Calculated properties

When a Si dangling bond (backed by three Si, a centre of the Pb family) near the interface of SiO₂ on strained Si₀.₇₅Ge₀.₂₅(110), lattice-matched in-plane to Si (0.9 Å into the Si0.75Ge0.25 from interface 1, total charge 0, reaction: Si• + H2O → Si-OH + H) is calculated with HSE06 (remark: one path at one site in one model; the bonds that change differ from those named; the released atom ends up bonded, not free; not checked against measurements), the reverse barrier is 0.75 eV. We ran RPBE//r2SCAN+rVV10 on the reaction GeH4(g) → GeH3* + H* (dissociative adsorption) at two neighbouring atoms of a step's edge (bare Si and bare Si) on otherwise H-terminated 4H-SiC(0001̄) with bilayer steps (slab model with a 2.62 nm² lateral cell) (remark: r2SCAN+rVV10 missed its lab check on barriers; a barrierless path may exist; a spin crossing wasn't calculated; its electronic state is in doubt) and found that its reverse barrier is 2.61 eV. We ran RPBE//r2SCAN+rVV10 on the etch step (*O)3Si(OH) + HF(g) + NH3(g) → (*O)2SiF(OH) + *OH + NH3(g) (HF breaking the Si-O back bond, with NH3 as the proton's relay) on amorphous SiO2 with 4.1 OH per nm² (at a site where one Si atom starts bonded to O at 1.60, O at 1.63, O at 1.64, O at 1.64 Å, 1.45 nm² cell) (remark: r2SCAN+rVV10 missed its lab check on barriers; a higher saddle may lie on the way; one patch of a glass that a learned potential made; one site of one small amorphous model; the saddle covers only a later part of the step; the saddle covers only part of the step; the surface is metastable, as it has a lower form) and found that its reverse barrier (from the adsorbed products) is 0.39 eV. We ran HSE06-D3(BJ)//r2SCAN+rVV10 on the etch step *ZrF5 + *O + HF(g) + HF(g) → *ZrF5-F + *O-H + HF(g) (HF splitting its H-F bond over ZrF5 and O, with a second HF as the proton's relay) on fluorinated monoclinic ZrO2(-111), with 18.0 F per nm² (simulation box with 1.33 nm² in-plane area) (remark: not checked against measurements; a higher saddle may lie on the way; other bonds change too; the barrier may be largely the molecule's release from another site; the product isn't quite the equation's; the saddle covers only a later part of the step; the saddle covers only part of the step; the surface is metastable, as it has a lower form) and found that its reverse barrier (from the adsorbed products) is 0.74 eV.